formula, system, functional, remark, sum of the two in-plane components of the infrared intensity per cell [km/mol]
"SiO2(101) (α-cristobalite, 4.9 single silanols/nm²)", "band of the Si-O stretch of OH bonded to Si (mixed with the bend of OH bonded to Si; motion of the slab's own bonds; the lower in wavenumber of 2 such; one mode per cell) at the reacting site after the step O-HfCl3* + H2O2 → O-HfCl2(OOH)* + HCl (earlier: HfCl4 binds at O-H and loses Cl as HCl), simulation cell of 1.6 nm²", PBEsol, "not checked against measurements; the product may have lower forms; rough, from few k-points", 89